{"formula": "diffusion of carbon along a Σ7 (321)[-111] symmetrical tilt grain boundary in face-centered cubic gold", "xc": "RPBE", "remark": "the same calculation in r2SCAN missed its lab check", "[-111] diffusion activation energy, migration plus any defect formation [eV]": 0.62, "[1-45] diffusion activation energy, migration plus any defect formation [eV]": 0.62, "activation energy difference relative to bulk diffusion, along the easiest direction [eV]": 0.12, "Ea,gb(min) − Ea,bulk + ΔE_seg [eV]": -0.51}
{"formula": "clean rutile TiO2(110)", "case": "ordered monolayer of the amine C18H39N (R-NH2 → RNH2*, R = octadecyl)", "xc": "rev-vdW-DF2", "remark": "this kind of calculation missed its lab check; sensitive to the slab's thickness; at one density or more, not every molecule is bonded to the surface", "packing density with the lowest energy per molecule among 2.61, 3.49 and 5.23 [molecules/nm²]": 2.61}
{"formula": "α-cristobalite SiO2(101) with 4.9 single silanols per nm²", "case": "C atom (in C6H15O6Si; bonded to 3 H and C; one of 3 alike) of the adsorbed product of the step O-Si(OEt)3* + O3 → O-Si(OEt)2(OCHMe-OOOH)* (earlier: Si(OEt)4 binds at O-H and loses OEt as EtOH), coverage 0.61 per nm²", "xc": "r²SCAN+rVV10", "remark": "the product may have lower forms", "C-H bond distance [Å]": 1.09, "bonded C–C distance [Å]": 1.51, "height above the topmost non-hydrogen atom of the adsorbate-free surface [Å]": 2.2}
{"formula": "clean Co(0001)", "case": "C atom (in C6H14N; bonded to 3 H and C; one of 4 alike) of the adsorbed product of the step SiH3(NiPr2) → SiH3* + NiPr2*, surface coverage 1.19 nm⁻²", "xc": "r²SCAN on r²SCAN+rVV10 geometries", "remark": "the product may have lower forms", "Bader effective charge of carbon in the ground state [e]": 0.00, "final-state Bader charge of C, including the core-hole charge [e]": -1.08, "increase in the adsorbate's Bader electron population with the core hole (an overestimate of the charge transfer)": 0.58, "max–min spread in initial-state C 1s chemical shifts among like atoms [eV]": 0.13}
{"formula": "AlN", "case": "point defect Li_Al, spin magnetic moments of 1 and 0 μB in charge states -1 and -2, respectively", "xc": "HSE06 + one-dimensional multiphonon theory", "remark": "from an extrapolated curve; other routes probably dominate; such values missed their lab check badly, and real capture can be far faster", "σp (direct multiphonon, 300 K, q = -2) [cm²]": 1.5e-15, "σp (direct multiphonon, 150 K, q = -2) [cm²]": 2.3e-15, "σp (direct multiphonon, 450 K, q = -2) [cm²]": 1.8e-15, "hole capture coefficient Cp at room temperature by direct multiphonon capture, initial charge state -2 [cm³/s]": 1.4e-08, "local Arrhenius activation energy of the cross-section for capturing a hole at charge -2, near 300 K [eV]": 0.00}
{"formula": "one Cl atom replacing one O atom in amorphous In-Ga oxide (In:Ga atomic ratio 2:1)", "case": "averaged over sites", "xc": "DD-PBE0", "remark": "a learned potential made the glass; not checked against measurements; only 4 of 8 sites gave a value; the sites that gave a value needn't be typical; some of the neutral vacancies are shallow in r2SCAN, and may ionise in a larger cell", "Fermi level, counted upwards from the conduction band minimum, at which the ion takes two electrons and parts into a neutral O vacancy and a distant ion (charge +1) [eV]": 0.43}
{"formula": "reaction Ti(C6H6)2* → Ti(cyclo[CCHCHCHCHCH])(C6H6)* + H* on Si-terminated C54-TiSi2(111) precovered with 7.7 CH3 per nm²", "case": "slab cell with a surface area of 1.82 nm²", "xc": "optB88-vdW//rev-vdW-DF2", "remark": "the same calculation in rev-vdW-DF2 missed its lab check on clean surfaces' barriers; the surface itself rearranges; the layer rearranges into a higher form than its reference, and a lower one may exist; the barrier may be too low, as DFT didn't follow the whole path", "activation energy from the adsorbed reactant [eV]": 2.42, "ETS relative to the gas-phase reactant [eV]": 1.68}
{"formula": "monoclinic HfO2", "case": "Va_Hf-W_Hf pair, spin magnetic moments of 0 and 1 μB in charge states 0 and -1, respectively", "xc": "HISS", "remark": "one charge is never the lowest (negative U); the carrier changes its orbital on the way; one vibration describes it poorly; from an extrapolated curve; such barriers missed their lab check, and real ones can be far lower", "classical electron capture barrier at charge 0 from the configuration coordinate diagram [eV]": 0.04, "Marcus barrier for conduction-band electron capture by the 0 charge state [eV]": 0.12}
{"formula": "gaseous InMe2(iPr-amd)", "case": "name: (N,N'-diisopropylacetamidinato)dimethylindium", "xc": "B2GP-PLYP-D3(BJ)//ωB97X-D3(BJ)", "remark": "not checked against measurements; the ion is at best metastable", "adiabatic electron affinity including structural rearrangement of the anion [eV]": -0.21, "VDE of the rearranged anion [eV]": 1.70}
{"formula": "structural model 3 of SiO2 on (001)-oriented Si", "case": "Si atom (bonded to 1 H at 1.48 Å and 3 Si at 2.31 to 2.33 Å; bonded to the added H; 2.1 Å into the Si from the interface) at a Si vacancy with added 3 H (charge 0; spin moment 1 μB; 3.3 Å into the Si from the interface) in a stack", "xc": "r²SCAN ΔSCF on HSE06 geometries", "remark": "atoms' shifts narrowly missed their lab check; one small model of the interface; the mean of any spin-split line; the frozen core made Si's shifts 12% too large in test molecules", "Si 2p core-level shift (CLS) referenced to the same atom in the defect-free cell [eV]": -0.03}
{"formula": "cubic Si", "sg": "Fd-3m", "case": "S replacing Si at a full screw dislocation, Burgers vector 1/2⟨110⟩, line along ⟨110⟩, core structure: glide set, reconstructed with a double period, one defect per 15.4 Å of line", "xc": "r²SCAN", "nearest-neighbor distance of S in bulk, q = +1 [Å]": 2.44, "net charge on the sulfur atom from Löwdin population analysis, for the bulk defect with total charge +1 [e]": -0.08, "Hirshfeld magnetic moment of S in the bulk in charge state +1 [μB]": 0.06}
{"formula": "amorphous ternary oxide containing gallium and zinc in a mole ratio of 2 to 1", "case": "O atom (bonded to 2 Ga and 1 Zn at 1.80 to 1.99 Å), sample 5, generated by quenching, no defect introduced", "xc": "r²SCAN", "remark": "such values missed their lab check; a learned potential made the glass", "C_Q (e²qQ/h) of ¹⁷O [MHz]": 5.28, "asymmetry ηQ of the quadrupole coupling tensor": 0.67}
{"formula": "GaN", "case": "Va_Ga-In_Ga pair, charge -2, spin 1/2, about Cs symmetry, nucleus: N with 2 Ga at 1.90 Å and 1 In at 2.07 Å, with the most spin", "xc": "HSE06", "isotropic ¹⁴N hfcc [MHz]": 40.0, "¹⁴N anisotropic hyperfine constant b (A∥ = a + 2b) [MHz]": 38.0, "CQ(¹⁴N) [MHz]": 4.15, "asymmetry of the EFG tensor": 0.09, "spin density integrated over the atom's Voronoi cell [electrons]": 0.835, "l = 0 projected spin population in the atom's PAW sphere [electrons]": 0.025}
{"formula": "GaF3(01-12) slab with one more GaF3 unit", "case": "ligand transfer F* + Hhfac → hfac* + HF, which hands hfac to the added Ga atom (originally bonded to 6 F), 2.01 nm² slab cell", "xc": "transition-state theory on ωB97M-V//r²SCAN+rVV10", "remark": "r2SCAN+rVV10 missed its lab check on barriers; a bond has opened before the start, over an unknown barrier; a lower path may exist; a surface atom is also pulled from its site; the barrier may be largely the molecule's release from another site", "log10 of the surface reaction rate constant in s⁻¹ at 150 °C, from the adsorbed state": 4.6, "log10 of the surface reaction rate constant in s⁻¹ at 250 °C, from the adsorbed state": 6.4, "log10 of the surface reaction rate constant in s⁻¹ at 350 °C, from the adsorbed state": 7.6}
{"formula": "amorphous multicomponent oxide with In, Ga and Zn cations in a mole ratio of 2:1:2", "case": "O atom (bonded to 1 In, 1 Ga and 2 Zn; 3.70 Å from the defect) at an O vacancy (charge +2; the missing O was bonded to 2 In and 1 Zn; nearest metals In at 2.2 Å, In at 2.3 Å, Zn at 2.5 Å, Zn at 2.9 Å and Ga at 3.5 Å)", "xc": "r²SCAN", "remark": "not checked against measurements; a learned potential made the glass; without the cell's charged background, about 0.2 eV higher per unit of positive charge; with the core hole its sign may differ", "initial-state O 1s core-level binding energy shift relative to the O average in the defect-free film [eV]": 0.42, "initial-state O 1s core-level binding energy shift relative to the same atom in the defect-free structure [eV]": 0.13}
{"formula": "O on As's site near the interface of Al2O3 on As-terminated In0.5Ga0.5As(001)", "case": "4.4 Å into the In0.5Ga0.5As from interface 1, the upper As-terminated (001) face of In0.5Ga0.5As against Al2O3, at a site bonded to 2 Ga + 2 In, Fermi level at the VBM of In0.5Ga0.5As, against O2 molecules and grey As", "xc": "HSE06", "remark": "one site in one model; not checked against measurements", "defect formation energy in charge state +1 [eV]": -0.68, "defect formation energy in charge state 0 [eV]": -0.01}
{"formula": "a-Si2N2O", "case": "reaction Si-N + HCl → Si-Cl + H-N of one molecule with one Si-N bond, at one 1.72 Å bond picked for a low transition state, with the attacked Si bonded to 1 O and 3 N, and the leaving N to 3 Si at angles of 87° and 122° to the bond, in the product", "xc": "r²SCAN+rVV10", "remark": "a learned potential made the glass; the attacked bond doesn't fully break", "distance between the attacked Si and the leaving N [Å]": 1.85, "Si(attacked)–Cl(molecule) distance [Å]": 2.25, "Cl–H distance (Cl from the molecule, H the transferred atom) [Å]": 2.27, "distance between the leaving N and the transferred H [Å]": 1.03}
{"formula": "amorphous ternary oxide containing gallium and zinc in a mole ratio of 1 to 1", "case": "Ga atom (bonded to 5 O; to 4 O without the defect; 3.82 Å from the defect) at interstitial H (charge -1; as a hydroxyl; nearest metals Zn at 2.6 Å, Ga at 2.6 Å, Zn at 2.7 Å, Zn at 2.8 Å and Ga at 2.9 Å)", "xc": "LAK on r²SCAN geometries", "remark": "such values missed their lab check; a learned potential made the glass; metals trap two of the electrons", "C_Q(⁷¹Ga) [MHz]": 16.6}
{"formula": "step cyclo[C(CH3)(SiI2)CHCHCHCH]* → (C5H4CH3)* + SiI2* on Si-terminated ZrSi2(021) (axes c < a < b)", "xc": "RPBE//rev-vdW-DF2", "activation energy from the adsorbed reactant [eV]": 0.12}
{"formula": "chlorinated α-Al2O3(0001), with 5.1 terminal Cl and 5.1 bridging OH per nm²", "case": "recoil ejection of AlCl from the surface, kick along the outward normal to the group fragment of 1 Al and 1 Cl as a whole, which has 3 Al-O bonds to the surface and whose Al lies 2.09 Å below the highest atom, 1.37 nm² cell at 0 K, one trajectory after a recoil of 20.64 eV", "xc": "r²SCAN molecular dynamics", "rise of the fragment of 1 Al and 1 Cl (at 6.78 fs) [Å]": 0.53, "rise of the fragment of 1 Al and 1 Cl (at 13.74 fs) [Å]": 1.04, "rise of the fragment of 1 Al and 1 Cl (at 21.14 fs) [Å]": 1.51, "rise of the fragment of 1 Al and 1 Cl (at 30.76 fs) [Å]": 2.03, "rise of the fragment of 1 Al and 1 Cl (at 41.26 fs) [Å]": 2.52, "rise of the fragment of 1 Al and 1 Cl (at 53.26 fs) [Å]": 3.04}
{"formula": "a-InGaZnO4 surface at a coverage of 6.9 OH/nm²", "case": "band of the rock of CH3 bonded to C (the 2nd highest in wavenumber of 4 such; one mode per cell) at the reacting site before the step O-AlMe(OiPr)* + H2O → O-Al(OH)(OiPr)* + CH4 (earlier: AlMe2(OiPr) monomer binds at O-H and loses Me as CH4), 1.2 nm² per periodic cell", "xc": "r²SCAN+rVV10", "remark": "not checked against measurements; one small patch, and a learned potential made the glass", "IR intensity per cell with the field normal to the surface [km/mol]": 19}
{"formula": "amorphous In2O3", "case": "O atom (bonded to 4 In at 2.13 to 2.27 Å), sample 5, generated by quenching, no defect introduced", "xc": "r²SCAN", "remark": "such values missed their lab check; a learned potential made the glass", "C_Q (e²qQ/h) of ¹⁷O [MHz]": 1.72, "asymmetry ηQ of the quadrupole coupling tensor": 0.71}
{"formula": "clean Ir(111)", "case": "band of the Ir-H stretch of IrH bonded to 9 Ir (one mode per cell) at the reacting site before the step Et* + H* → C2H6 (earlier: C2H6 dissociates at a bond to H), 1.0 nm² per periodic cell", "xc": "PBEsol", "remark": "not checked against measurements", "IR intensity per cell with the field normal to the surface [km/mol]": 0.3}
{"formula": "aqueous conversion of [Hf(C6H4O2)2(H2O)3] (distorted pentagonal bipyramidal, singlet, ligand bound by 4 phenolic O) to [Hf(C6H4O2)(C6H5O2)(OH)(H2O)2] (pentagonal bipyramidal, singlet, ligand bound by 3 phenolic O and 1 phenolic OH, protonated at coordinated phenolic O)", "case": "balanced by liquid water; ligand, in any protonation state: catecholate", "xc": "PBE0-D3(BJ)/SMD//B3LYP-D4 with no outer waters", "remark": "not checked against measurements", "ΔG° at 25 °C [kJ mol⁻¹]": 4.4}
{"formula": "amorphous In-Ga oxide (In:Ga = 3:1)", "case": "In atom (bonded to 6 O; 3.64 Å from the defect) at an O vacancy (charge +2; the missing O was bonded to 3 In and 1 Ga; nearest metals In at 2.1 Å, In at 2.2 Å, In at 2.6 Å, Ga at 2.6 Å and In at 3.6 Å)", "xc": "r²SCAN", "remark": "not checked against measurements; a learned potential made the glass; without the cell's charged background, about 0.2 eV higher per unit of positive charge; with the core hole its sign may differ", "initial-state In 1s core-level binding energy shift relative to the In average in the defect-free film [eV]": -0.17, "initial-state In 1s core-level binding energy shift relative to the same atom in the defect-free structure [eV]": 0.12}
{"formula": "antipolar orthorhombic (Pbca) HfO2 with Ce on 12.5% of the cation sites", "case": "clamped to the polar phase's (001) plane at +2% biaxial strain, in its own lowest orientation, one quasi-random Hf28Ce4O64 cell", "xc": "r²SCAN+rVV10", "remark": "not checked against measurements", "smallest of the three pseudocubic lattice parameters [Å]": 4.972, "intermediate axis length of the pseudocubic unit cell [Å]": 5.174, "longest pseudocubic lattice constant [Å]": 5.378}
{"formula": "acetylacetone (enol) adsorbed on Ge(111), with one H on each top Ge atom", "case": "molecularly adsorbed at 0.80 per nm²", "xc": "r²SCAN+rVV10", "remark": "not checked against measurements", "Ead (negative values indicate attraction to the surface) [eV]": -0.36}
{"formula": "alpha-quartz GeO2", "sg": "P3121", "case": "Y on Ge's site, charge 0, spin 1/2, about C1 symmetry, nucleus: Ge with 4 O at 1.73 to 1.81 Å, 1.81 Å from the atom with the most spin", "xc": "r²SCAN on HSE06 geometries", "remark": "a lower, rearranged state exists; the isotropic part lacks core polarization", "⁷³Ge isotropic HF parameter a [MHz]": 20.0, "⁷³Ge dipolar hyperfine constant T (A∥ = a_iso + 2T) [MHz]": 0.44}
{"formula": "4H-SiC(11-20) dosed from the pristine state to 7.5 adsorbed HCl per nm²", "case": "reaction HCl(g) → HCl(surface, split or whole), 1.07 nm² slab cell", "xc": "RPBE//r²SCAN+rVV10", "remark": "r2SCAN+rVV10 missed its lab check on metals", "mean reaction energy between zero coverage and this coverage [eV]": -2.67, "mean energy change of the reaction on going from 3.7 nm⁻² to this coverage [eV]": -2.46}
{"formula": "deposition of RuAl(s) from RuCl4(g) and 7/6 Al(CH3)3(g), releasing 1/6 AlCl3(g) and 7/2 CH3Cl(g)", "xc": "r²SCAN+rVV10//rev-vdW-DF2", "remark": "this method missed its lab check, putting depositions too far uphill", "ΔE_elec of reaction [eV]": -3.02, "thermodynamic driving force as ΔG of reaction at 200 °C, each gas at 1 bar [eV]": -3.46, "thermodynamic driving force as ΔG of reaction at 300 °C, each gas at 1 bar [eV]": -3.57, "thermodynamic driving force as ΔG of reaction at 400 °C, each gas at 1 bar [eV]": -3.66}
{"formula": "a-Ta3N5", "case": "reaction Ta-N + H2 → Ta-H + H-N of one molecule with one Ta-N bond, arithmetic mean across 3 typical bonds", "xc": "r²SCAN on r²SCAN+rVV10 geometries", "remark": "barely checked against measurements; a learned potential made the glass; probably about 0.2 eV too low, to judge by coupled cluster on molecules; the search is unsure in glasses with a metal; many such bonds gave no path; at some sites the attacked bond doesn't fully break", "ΔE‡ (relative to the separated gas molecule and glass) [eV]": 2.02}
{"formula": "amorphous ternary oxide containing indium and zinc in a mole ratio of 1 to 1", "case": "Zn atom (bonded to 4 O; 3.59 Å from the defect) at an O vacancy with one H 2.2 Å away (charge -1; as H on metal; the missing O was bonded to 2 In and 1 Zn; the metals nearest to the vacant site are Zn at 1.7 Å, In at 1.7 Å, In at 1.9 Å, Zn at 3.1 Å and Zn at 3.5 Å)", "xc": "HSE06 on r²SCAN geometries", "remark": "such values missed their lab check; a learned potential made the glass; it may ionize in a larger cell; metals trap two of the electrons, and in HSE06 such forms are almost never as stable as charge +1", "⁶⁷Zn quadrupolar coupling constant C_Q [MHz]": -21.8}